Simulation summary

At the TASK level, LiLuO2 (I41/amd) (-0.75% biaxial strain in the (110) plane) shows an orientationally averaged effective hole mass (harmonic average) of 0.988 m_e.
According to HSE12s, ZnAl2GeO6 (P-3m1) has a computed band gap of 0.92 eV.
At the LDA (VWN) level, PdNb2Se6 (C2/m) (-1.5% biaxial strain in the (100) plane) shows an electronic density of states near the Fermi level (within about 0.2 eV) of 0.230 states/eV per atom.
According to GGA-PBEsol, ZrSiC2 (Pmc21) has a volume per atom of 12.7 Å3/atom.
According to GAM, Zr2AlO (P63/mmc) (on the lattice of Ti2AlO) has an electronic density of states near the Fermi level (within about 0.2 eV) of 0.475 states/eV per atom.
According to GGA-PBEsol, CaTiCl5 (C2/c) has a volume per atom of 26.0 Å3/atom.
At the MS-B86bl level, BeZn3Se4 (P-43m) (-1.5% uniaxial strain along [001]) shows a volume per atom of 21.5 Å3/atom.
At the MACE-MPA-0 (machine-learned potential) level, Y3O (R-3c) shows a formation energy of -1.44 eV atom⁻¹.
At the PBEsol+D3(BJ) level, AgBGe4N4 (P-43m) shows a volume per atom of 29.9 Å3/atom.
According to GGA-PBEsol, Ag3CrH6 (C2/m) has an avg. 1NN shell distance (Ag site) of 2.044 Å.
At the PET-MAD-S 1.6 (machine-learned potential) level, Zr8SiC3 (R-3m) shows a volume per atom of 19.1 Å3/atom.
According to GGA-PBEsol, LiLa2NbO6 (P21/c) (+0.5% uniaxial strain along [001]) has a CBM effective mass of 2.05 m_e.
According to r2SCAN+rVV10, C3H3IO2 (Cmce) (at 1 GPa) has a CBM effective mass of 1.80 m_e.
At the SCAN level, Zr2WAl (P4/mmm) (on the lattice of Ti2WAl) shows an electronic density of states near the Fermi level (within about 0.2 eV) of 0.532 states/eV per atom and a mean Fermi velocity ⟨v_F⟩ of 4.802 10⁵ m/s.
According to DFT-LDA, C2H6Br5SeTa (Cmc21) has a computed E_g (direct) of 1.852 eV.
According to rVV10, CuOBr (Pna21) has a formation energy of -0.51 eV atom⁻¹.
At the GGA-PBEsol level, MnFeCoNi (I-4m2) (at 12 GPa) shows a m_L (most magnetic element) of 0.040 μ_B.
According to PET-MAD-S 1.6 (machine-learned potential), Hf2ZrN (Cmmm) has a formation energy of -1.01 eV atom⁻¹.
According to HSE, Ba4Se3 (C2/m) (on the lattice of Sr4Se3) has an electronic density of states near the Fermi level (within about 0.2 eV) of 0.466 states/eV per atom.
At the r2SCAN+rVV10 level, ordered Mg0.5Cd0.5Se0.25Te0.75 (Amm2) shows a computed band gap of 1.65 eV.
At the rVV10 level, Pd2Se3 (R-3m) shows a volume per atom of 20.3 Å3/atom.
According to WC, La3B2C2N2 (C2/m) (-0.5% biaxial strain in the (100) plane) has a computed band gap of 0.00 eV.
According to PBEsol+DMFT, CrCo2PdN (P4/mmm) has a largest lasting magnetic moment of any d shell in the paramagnetic regime of 3.072 μ_B and a maximum equal-time d-shell moment of 3.426 μ_B.
According to PBEsol+DMFT, Fe3Co3Pt2 (Pmm2) has a largest lasting magnetic moment of any d shell in the paramagnetic regime of 1.994 μ_B and a maximum equal-time d-shell moment of 2.493 μ_B.
According to WC, TaTiCo4Al2 (P4/mmm) (remark: doubtful: it includes the strain energy of another functional's geometry) has a formation energy of -0.57 eV atom⁻¹.
According to HISS+SOC, HfZr5Se6 (P-62m) has a computed band gap of 0.00 eV.
According to r2SCAN+SOC, Ti5TaSiC3 (P3m1) has an electronic density of states near the Fermi level (within about 0.2 eV) of 0.628 states/eV per atom.
According to PET-MAD-S 1.6 (machine-learned potential), SrMg2SnGe (I4mm) has a volume per atom of 25.5 Å3/atom.
According to GGA-PBEsol, SrRuTeO6 (P312) (-1.5% biaxial strain in the (0001) plane) has a volume per atom of 13.9 Å3/atom.
At the AM05 level, ordered Ta1.5Nb0.5Mo (I4/mmm) (+1% biaxial strain in the (001) plane, other dimensions held) shows an electronic density of states near the Fermi level (within about 0.4 eV) of 1.036 states/eV per atom.
According to MACE-MPA-0 (machine-learned potential), Ag2Cr2TiSe6 (P-31m) has a formation energy of -0.53 eV atom⁻¹.
According to GGA-PBEsol, Cd2ZnS2Se (Imm2) has a CBM effective mass of 0.10 m_e.